Simulation summary

According to DFT-r2SCAN, intermetallic LaMgCu2Ga2 (P-3m1, #164) has a permittivity at 633 nm (ε1) of -1.7 and a permittivity at 633 nm (ε2) of 13.

At the DFT-r2SCAN level, intermetallic VRhZn (P4/nmm, #129) shows a permittivity at 633 nm (ε1) of 2.0 and a permittivity at 633 nm (ε2) of 38.